First-principles data

formula	case	theory	remark	result
gaseous IrBr(CO)3	name: bromotricarbonyliridium	G0W0@ωB97X-D3(BJ)//ωB97X-D3(BJ)	not checked against measurements	binding energy of occupied level 13 (counted from the highest, with levels of like energy grouped) 19.7 eV; binding energy of occupied level 14 (counted from the highest, with levels of like energy grouped) 20.0 eV; binding energy of occupied level 15 (counted from the highest, with levels of like energy grouped) 20.6 eV; binding energy of occupied level 16 (counted from the highest, with levels of like energy grouped) 23.1 eV; binding energy of occupied level 17 (counted from the highest, with levels of like energy grouped) 35.3 eV; binding energy of occupied level 18 (counted from the highest, with levels of like energy grouped) 36.2 eV
gaseous NMe2	name: dimethylaminyl radical	G0W0@ωB97X-D3(BJ)//ωB97X-D3(BJ)	not checked against measurements	binding energy of occupied level 13 (counted from the highest, with levels of like energy grouped) 23.2 eV; binding energy of occupied level 14 (counted from the highest, with levels of like energy grouped) 27.5 eV; binding energy of occupied level 15 (counted from the highest, with levels of like energy grouped) 28.4 eV
gaseous RuCl3(OH)	name: trichloro(hydroxo)ruthenium	G0W0@ωB97X-D3(BJ)//ωB97X-D3(BJ)	not checked against measurements	binding energy of occupied level 13 (counted from the highest, with levels of like energy grouped) 18.1 eV; binding energy of occupied level 14 (counted from the highest, with levels of like energy grouped) 24.7 eV; binding energy of occupied level 15 (counted from the highest, with levels of like energy grouped) 25.4 eV; binding energy of occupied level 16 (counted from the highest, with levels of like energy grouped) 31.7 eV
gaseous Au(PMe3)	name: (trimethylphosphine)gold	G0W0@ωB97X-D3(BJ)//ωB97X-D3(BJ)	not checked against measurements	binding energy of occupied level 13 (counted from the highest, with levels of like energy grouped) 18.5 eV; binding energy of occupied level 14 (counted from the highest, with levels of like energy grouped) 23.1 eV; binding energy of occupied level 15 (counted from the highest, with levels of like energy grouped) 25.0 eV
gaseous Ga(allyl)Me	name: (allyl)(methyl)gallium	G0W0@ωB97X-D3(BJ)//ωB97X-D3(BJ)	not checked against measurements	binding energy of occupied level 13 (counted from the highest, with levels of like energy grouped) 21.6 eV; binding energy of occupied level 14 (counted from the highest, with levels of like energy grouped) 22.0 eV; binding energy of occupied level 15 (counted from the highest, with levels of like energy grouped) 25.1 eV; binding energy of occupied level 16 (counted from the highest, with levels of like energy grouped) 25.3 eV; binding energy of occupied level 17 (counted from the highest, with levels of like energy grouped) 25.6 eV
gaseous TiCp(NMe2)	name: (cyclopentadienyl)(dimethylamido)titanium	G0W0@ωB97X-D3(BJ)//ωB97X-D3(BJ)	not checked against measurements	binding energy of occupied level 13 (counted from the highest, with levels of like energy grouped) 15.5 eV; binding energy of occupied level 14 (counted from the highest, with levels of like energy grouped) 17.4 eV; binding energy of occupied level 15 (counted from the highest, with levels of like energy grouped) 17.8 eV; binding energy of occupied level 16 (counted from the highest, with levels of like energy grouped) 19.6 eV; binding energy of occupied level 17 (counted from the highest, with levels of like energy grouped) 22.4 eV; binding energy of occupied level 18 (counted from the highest, with levels of like energy grouped) 26.7 eV
gaseous Ni(OAc)2	name: bis(acetato)nickel	G0W0@ωB97X-D3(BJ)//ωB97X-D3(BJ)	not checked against measurements; a ground state's spin is unsure	binding energy of occupied level 13 (counted from the highest, with levels of like energy grouped) 13.3 eV; binding energy of occupied level 14 (counted from the highest, with levels of like energy grouped) 13.5 eV; binding energy of occupied level 15 (counted from the highest, with levels of like energy grouped) 14.0 eV; binding energy of occupied level 16 (counted from the highest, with levels of like energy grouped) 14.1 eV; binding energy of occupied level 17 (counted from the highest, with levels of like energy grouped) 14.3 eV; binding energy of occupied level 18 (counted from the highest, with levels of like energy grouped) 14.5 eV
gaseous La(iPrCp)2	name: bis(isopropylcyclopentadienyl)lanthanum	G0W0@ωB97X-D3(BJ)//ωB97X-D3(BJ)	not checked against measurements	binding energy of occupied level 13 (counted from the highest, with levels of like energy grouped) 14.3 eV; binding energy of occupied level 14 (counted from the highest, with levels of like energy grouped) 15.1 eV; binding energy of occupied level 15 (counted from the highest, with levels of like energy grouped) 16.3 eV; binding energy of occupied level 16 (counted from the highest, with levels of like energy grouped) 17.0 eV; binding energy of occupied level 17 (counted from the highest, with levels of like energy grouped) 17.5 eV; binding energy of occupied level 18 (counted from the highest, with levels of like energy grouped) 19.2 eV